Calculated properties

## Sr2CaCoS6 (P21/c), cell parameters taken from Sr2CaIrS6
r²SCAN results
modulus of rigidity (Hill average): 22.88 GPa
polycrystalline Young's modulus (Hill): 59.39 GPa
highest spin moment of any atom: 1.133 μ_B
Voigt-Reuss-Hill Poisson ratio ν_VRH: 0.298
v_L (polycrystal): 4.822 km s⁻¹
shear sound speed (polycrystalline): 2.586 km s⁻¹

## La2Ir4GeSi3 (P-4m2)
PET-OMat-S (machine-learned potential) results
modulus of rigidity (Hill average): 61.99 GPa
polycrystalline Young's modulus (Hill): 164.5 GPa
stiffness matrix element C11: 226.2 GPa
stiffness matrix element C12: 121.2 GPa
stiffness matrix element C13: 122.0 GPa
stiffness matrix element C33: 242.8 GPa